Calculations on Sc3Ag2Ga4 [C2/m] with BEEF-vdW yield an electronic density of states near the Fermi level (within about 0.2 eV) of 0.602 states/eV per atom.